First-principles data

Task: estimate the binary-encounter-Bethe (BEB) theory on G0W0 levels//ωB97X-D3(BJ) result for gaseous BaCl2 (name: barium dichloride) (remark: not checked against measurements; too low, as an outer core shell is left out).
Answer: total ionization cross section at an incident electron energy of 12 eV 1.43 Å², total ionization cross section at an incident electron energy of 15 eV 4.00 Å², total ionization cross section at an incident electron energy of 20 eV 7.11 Å², total ionization cross section at an incident electron energy of 30 eV 10.5 Å², total ionization cross section at an incident electron energy of 50 eV 12.5 Å² and total ionization cross section at an incident electron energy of 70 eV 12.3 Å²